* FrHPo (Amm2), (010) surface plane, 6.2-Å-thick slab: HISS calculated energy band gap 0.6 eV
* NaMg₂InSe₄ (I4̄2m), (100) surface plane, 9.4-Å-thick slab: PET-MAD-S 1.6 (machine-learned potential) surface energy 0.7 J m-2
* GdScGe (I4/mmm), (001) surface, 15.5 Å film: GGA-PBEsol mean nearest-neighbour (NN) spacing 2.930 Å, film thickness measured between the outermost atomic centers 13.11 Å, shortest interatomic distance 2.870 Å
* Fe₃Co₃Ni (I4mm), (110) surface plane, 5.2-Å-thick slab: GGA-PBEsol work function Φ 4.7 eV
* TiGeO₄ (Pmmm), Hf_Ti (site 1 of 2), site fraction 1/8: HSE06 hybrid DFT calculated maximum bandgap in the neighbourhood of the Fermi energy 3.174 eV, calculated electronic gap between occupied and empty levels 3.174 eV
* Sc₄RuIr₃ (I4/mmm), neutral Va_Ru, 32 atoms per supercell, pure elements as reference: GGA-PBEsol formation enthalpy 1.4 eV
* Ta₂AgAl₃ (P6₃/mmc), neutral Ag_Ta, 36 atoms per supercell, pure elements as reference: r2SCAN-L (remark: doubtful: it includes the strain energy of another functional's geometry) formation enthalpy 2.1 eV
* TbScGe, (001) slab, thickness of about 8 Å, with substitution of the outermost Tb by Lu: GGA-PBEsol (remark: doubtful) density of states within about 0.2 eV of the Fermi energy 1.381 states/eV per atom